First-principles data

We ran PBEsol+D3(BJ) on orthorhombic tricopper germanide (+3% biaxial strain in the (010) plane) and found that its DOS within ~0.2 eV of EF is 0.281 states/eV per atom.
When InSn2 (space group C2/m) is calculated with r2SCAN+D3(BJ)-ATM, the ΔEf is 0.13 eV/atom.
We ran AM05+SOC on AlB2-type hafnium diboride and found that its DOS within ~0.4 eV of EF is 0.097 states/eV per atom.
When low-pressure magnesium boronitride is calculated with rSCAN, the E − E(P4/mmm) is -52.41 meV per atom.
We ran rev-vdW-DF2 on BiSBr (space group P3m1) and found that its lowest optical phonon frequency at Γ (imaginary shown as negative) is 74.53 cm⁻¹, its directionally averaged lattice thermal conductivity κL at room temperature is 3.103 W/m·K, its lattice thermal conductivity perpendicular to the c axis at room temperature is 4.143 W/m·K, its phonon thermal conductivity along the c-axis at room temperature is 1.024 W/m·K and its lattice thermal conductivity (κxx + κyy + κzz)/3 at room temperature with one isotope per element is 3.114 W/m·K.
When AgAl (space group I41/amd) (on the lattice of AgIn) is calculated with HSE06 (remark: doubtful), the Fermi-surface average of vF is 9.972 10⁵ m/s.
When PrMn₂SiGe (space group Cmcm) is calculated with PET-OMat-S (machine-learned potential), the average volume per atom is 17.2 Å3/atom.
We ran r2SCAN on Rb₂VMnF₆ (space group Fm3̄m) and found that its effective mass of electrons is 0.49 m0.